First-principles data

hydroxyl-covered α-Al₂O₃(0001) surface bearing 15.3 bridging OH groups nm⁻², reaction O-H* + Ti(OiPr)4 → O-Ti(OiPr)3* + iPrOH (first ligand exchange), 1.37 nm² cell by r2SCAN+rVV10 -> length of the new Ti-O bond in the product 1.90 Å